Computed values

As measured, NiO (Fm-3m) has an ordered moment of 2 μB (for Ni, bulk). At the DFT (r2SCAN) level, NiO (R3m) shows a spin polarisation of the electronic states near the Fermi level of -99.81 % and a largest atomic spin magnetic moment of 1.658 μ_B.

At the DFT (LDA) level, Ni5Cu3 (No. 166) (remark: doubtful) shows a spin polarisation of the electronic states near the Fermi level of -40.56 %.

According to DFT (r2SCAN), Hf2LuCo9 (R-3m) has a spin polarisation of the electronic states near the Fermi level of -56.54 % and a largest atomic spin magnetic moment of 1.701 μ_B.

At the DFT-PBEsol level, CoPt7 (No. 225) (biaxial ε∥ = +1%, (001) plane) shows a spin polarisation of the electronic states near the Fermi level of -33.66 %, a largest atomic spin magnetic moment of 2.080 μ_B, an E_MCA (positive: easy axis, negative: easy plane) of -0.026 meV atom⁻¹, a magnetocrystalline anisotropy constant K (K > 0 for an easy axis) of -0.288 MJ/m³, an orbital magnetic moment of the most magnetic element of 0.036 μ_B and an elastic strain energy of 2.875 meV atom⁻¹.